## InGaZnO4 (amorphous, low density, 5.24 g/cm³), O atom (bonded to 3 In and 1 Ga; 2.85 Å from the defect) at an O vacancy holding two H (charge 0; as two H on metals; the missing O was bonded to 2 Ga and 1 Zn; nearest metals Ga at 1.9 Å, Zn at 2.1 Å, Ga at 2.2 Å, In at 3.4 Å and Ga at 3.7 Å)
LAK on r²SCAN geometries results
remark: such values missed their lab check; a learned potential made the glass; the sign means little, as η is near 1
oxygen-17 quadrupolar coupling C_Q: -1.93 MHz